{"compound": "HfIr2Ga", "space_group": "I4/mmm", "system": "-1.6% biaxial strain in the (001) plane", "method": "HSE03+SOC", "volume [Å3/atom]": 15.3}